We ran r²SCAN on monoclinic yttrium molybdate (Y2Mo3O12) (C2/c, monoclinic) and found that its nearest neighbours (Mo–O) is 1.74 Å and its nearest neighbours (Y–O) is 2.32 Å.